GGA-PBEsol gives RuCo5Cu2 (Immm) a cell volume per atom of 11 Å³/atom.

GGA-PBEsol predicts that W2TiSiC4 (P3m1) has a cell volume per atom of 12 Å³/atom.

GGA-PBEsol predicts that AlVO3 (C2/m) has a cell volume per atom of 9 Å³/atom.

rVV10 predicts that VPt3S2Se6 (Pm) has a cell volume per atom of 21 Å³/atom.

PET-MAD-S 1.6+D3(BJ) (machine-learned potential) gives Cs2GaH4F (P4/mmm) a cell volume per atom of 20 Å³/atom.

rev-vdW-DF2 predicts that VPt2S3Se3 (Cm) has a cell volume per atom of 20 Å³/atom.

GGA-PBEsol predicts that Co2Pd2PtMn4 (C2/m) has a cell volume per atom of 13 Å³/atom.

PET-OMat-S (machine-learned potential) predicts that Pd3In (Pmmn) has a cell volume per atom of 16 Å³/atom.

HSE06 predicts that Ge2Mg2Se3Te (Cm) has a cell volume per atom of 23 Å³/atom.

r²SCAN gives Pd4Co3NiGe4 (I-42m) a cell volume per atom of 13 Å³/atom.

r²SCAN+rVV10 predicts that HfZrCS (R3m) has a cell volume per atom of 15 Å³/atom.

GGA-PBEsol gives Au4In4Sn3Bi (Pm) a cell volume per atom of 24 Å³/atom.

GGA-PBEsol gives RbInSeS (P2/m) a cell volume per atom of 27 Å³/atom.

r²SCAN0 gives Ga4NPAs2 (I-42m) a cell volume per atom of 18 Å³/atom.

PET-OMAD-S (machine-learned potential) predicts that MgPb2Sn2Te5 (Cm) has a cell volume per atom of 31 Å³/atom.

PET-OMAD-S (machine-learned potential) predicts that Pt3Cu (P4/mmm) has a cell volume per atom of 14 Å³/atom.